crystal, method, remark, segregation energy from the same defect in bulk WSi2 (negative if bound) [eV]
diffusion of the interstitial F along the (211) twin boundary in C11b WSi2, PBEsol, not checked against measurements; some host atoms leave their sites in the lowest form, -3.11